DFT (r2SCAN) predicts that TiFeZn2 (space group F-43m) has an energy of formation of -0.08 eV per atom.
r2SCAN+rVV10 predicts that tetragonal SnCoNiCuS4 (space group P4/nmm) has an energy of formation of -0.29 eV per atom.
hybrid DFT (HSE06) gives hexagonal lanthanum indate (LaInO3) (space group P6_3/mmc) an energy of formation of -2.59 eV per atom.
r2SCAN+rVV10 predicts that monoclinic GaCO3F (space group P2_1/c) has an energy of formation of -1.89 eV per atom.
DFT (r2SCAN) gives orthorhombic CuBa2Te3 (space group Pnma) an energy of formation of -1.37 eV per atom.
DFT (r2SCAN) predicts that rhombohedral AlSi4C4N (space group R3m) has an energy of formation of -0.54 eV per atom.
DFT (r2SCAN) predicts that tetragonal CuTa2B2 (space group P4/mbm) has an energy of formation of -0.55 eV per atom.
r2SCAN+rVV10 gives rhombohedral copper antimony ditelluride (CuSbTe2) (space group R-3m) an energy of formation of -0.01 eV per atom.
r2SCAN+rVV10 predicts that Ti2MoAs5 (space group C2/m) has an energy of formation of -0.64 eV per atom.
DFT (r2SCAN) predicts that rhombohedral Be8MgP6 (space group R-3m) has an energy of formation of -0.34 eV per atom.
DFT (r2SCAN) gives Li2BeO2 (space group Pmma) an energy of formation of -2.35 eV per atom.
DFT (r2SCAN) predicts that tetragonal IrLa2Ge2 (space group I4_1/amd) has an energy of formation of -0.91 eV per atom.